{"compound": "Ca2HfRuO6", "space_group": "C2/m", "method": "HSEsol", "net magnetization [Bohr magnetons per atom]": 0.20}